Computed values

We ran r2SCAN on tetragonal Ca2Pd4ZnSn3 in P-4m2, no. 115 and found that its ΔHf is -0.67 eV atom⁻¹.